Relaxed structures from a DFT study of the aqueous cleavage of the Si-H bond of Si(OSiH3)(SiH3)2-H (a cluster model of silicon's native oxide) by OH⁻ with N(CH3)4⁺; 3 further explicit waters, its parts already together

They can include metastable forms and fragments. Learned potentials proposed many of the starting structures.

The reactants' complex (4 C, 29 H, 1 N, 5 O and 4 Si atoms, singlet), relaxed in B3LYP-D4 in a continuum of water:
43
pbc="F F F"
Si -0.083 -3.246 0.291
O -0.729 -1.751 0.576
Si -2.055 -0.814 0.183
Si -3.749 -1.214 1.763
Si -2.809 -1.302 -1.993
H -1.611 0.599 0.242
O 0.416 -0.387 2.976
C 1.064 0.145 -2.151
N 2.347 0.494 -1.46
C 2.686 1.929 -1.731
C 2.191 0.288 0.017
C 3.446 -0.386 -1.974
O -0.219 2.127 2.553
O -2.774 2.15 3.053
O -0.339 3.268 0.204
H -0.753 -4.256 1.143
H -0.27 -3.597 -1.138
H 1.359 -3.179 0.619
H -4.231 -2.615 1.626
H -4.895 -0.296 1.532
H -3.247 -1.027 3.15
H -1.746 -1.072 -3.006
H -3.255 -2.717 -2.088
H -3.965 -0.418 -2.301
H 0.122 -0.857 2.178
H 1.193 0.304 -3.228
H 0.833 -0.906 -1.948
H 0.271 0.793 -1.763
H 3.633 2.163 -1.229
H 1.879 2.557 -1.335
H 2.783 2.065 -2.814
H 1.366 0.913 0.372
H 1.973 -0.77 0.198
H 3.129 0.573 0.509
H 3.551 -0.218 -3.053
H 4.374 -0.124 -1.454
H 3.176 -1.43 -1.774
H 0.272 2.691 3.168
H 0.186 0.585 2.806
H -1.767 2.141 2.894
H -2.934 1.428 3.676
H -0.273 2.82 1.115
H -0.547 2.547 -0.407

The products' complex (4 C, 29 H, 1 N, 5 O and 4 Si atoms, singlet), relaxed in B3LYP-D4 in a continuum of water:
43
pbc="F F F"
Si 1.75 -1.521 -2.597
O 0.763 -1.664 -1.299
Si 0.623 -2.113 0.306
Si -0.197 -4.328 0.238
Si 2.813 -2.06 1.212
H -2.578 -1.661 -2.592
O -0.34 -1.14 1.123
C -0.871 2.752 0.581
N -0.134 2.407 -0.678
C 0.046 3.642 -1.506
C 1.209 1.837 -0.33
C -0.924 1.394 -1.452
O -2.895 -0.675 1.112
O -2.382 0.834 3.442
O 0.392 0.396 3.096
H 1.171 -0.523 -3.528
H 3.1 -1.071 -2.171
H 1.879 -2.823 -3.299
H -0.271 -4.934 1.599
H -1.571 -4.384 -0.341
H 0.664 -5.224 -0.589
H 2.819 -2.535 2.625
H 3.769 -2.924 0.459
H 3.378 -0.68 1.209
H -3.356 -1.507 1.291
H -0.277 3.483 1.143
H -1.844 3.178 0.308
H -1.006 1.838 1.168
H 0.62 4.372 -0.923
H 0.587 3.372 -2.421
H -0.945 4.043 -1.753
H 1.734 1.593 -1.261
H 1.057 0.937 0.274
H 1.769 2.59 0.237
H -1.027 0.494 -0.839
H -0.381 1.164 -2.376
H -1.906 1.823 -1.682
H -2.23 -1.526 -1.929
H -1.914 -0.919 1.066
H -2.668 0.32 2.654
H -1.402 0.76 3.41
H 0.811 1.176 2.706
H 0.162 -0.195 2.308

An intermediate (4 C, 29 H, 1 N, 5 O and 4 Si atoms, singlet), relaxed in B3LYP-D4 in a continuum of water:
43
pbc="F F F"
Si -2.223 1.932 -0.671
O -0.846 1.307 -0.067
Si 0.999 1.715 -0.177
Si 0.656 3.541 1.273
Si 1.005 1.993 -2.516
H 1.246 0.355 0.354
O 2.84 1.945 -0.137
C -0.589 -1.683 -1.854
N -0.895 -2.693 -0.789
C -0.938 -4.064 -1.394
C -2.224 -2.377 -0.172
C 0.169 -2.647 0.267
O 1.515 -0.438 3.36
O -1.054 0.185 2.387
O 3.607 1.118 2.289
H -3.24 2.07 0.408
H -2.014 3.277 -1.276
H -2.805 1.054 -1.725
H 1.662 4.631 1.095
H 0.774 3.106 2.697
H -0.691 4.171 1.146
H -0.329 1.942 -3.182
H 1.834 0.928 -3.154
H 1.63 3.292 -2.907
H 3.153 2.835 -0.36
H 0.397 -1.91 -2.276
H -1.362 -1.749 -2.629
H -0.592 -0.689 -1.395
H -1.155 -4.788 -0.601
H -1.726 -4.083 -2.157
H 0.038 -4.274 -1.847
H -2.169 -1.38 0.279
H -2.44 -3.13 0.594
H -2.988 -2.4 -0.959
H -0.079 -3.383 1.041
H 0.197 -1.638 0.69
H 1.131 -2.89 -0.199
H 0.652 -0.165 2.977
H 2.191 0.146 2.949
H -1.441 0.877 2.943
H -1.011 0.584 1.479
H 3.368 1.469 1.384
H 3.747 1.906 2.834

An intermediate (4 C, 29 H, 1 N, 5 O and 4 Si atoms, singlet), relaxed in B3LYP-D4 in a continuum of water:
43
pbc="F F F"
Si -1.169 2.665 -1.486
O -1.464 1.196 -0.815
Si -2.064 -0.341 -0.952
Si -2.945 -0.582 -3.13
Si -3.67 -0.595 0.745
H 0.777 -1.899 -2.185
O -0.904 -1.457 -0.673
C 1.828 2.374 1.939
N 1.552 0.901 1.906
C 1.84 0.369 0.534
C 0.113 0.656 2.25
C 2.429 0.205 2.902
O 0.235 -3.042 1.301
O 2.322 -3.137 -0.62
O 1.118 0.377 -3.233
H -2.044 3.676 -0.844
H 0.247 3.031 -1.258
H -1.453 2.628 -2.943
H -3.492 -1.953 -3.32
H -4.048 0.389 -3.373
H -1.901 -0.353 -4.167
H -4.741 0.432 0.626
H -4.312 -1.936 0.68
H -3.039 -0.448 2.086
H -0.127 -1.649 -1.398
H 1.182 2.865 1.202
H 1.611 2.747 2.947
H 2.883 2.536 1.69
H 1.181 0.872 -0.181
H 1.646 -0.707 0.532
H 2.891 0.572 0.297
H -0.075 -0.422 2.211
H -0.512 1.176 1.517
H -0.073 1.042 3.259
H 2.21 -0.869 2.866
H 3.476 0.391 2.635
H 2.21 0.606 3.899
H -0.299 -2.45 0.726
H 1.034 -3.19 0.75
H 1.735 -2.659 -1.277
H 2.5 -3.996 -1.032
H 0.332 0.507 -3.784
H 0.981 -0.524 -2.826
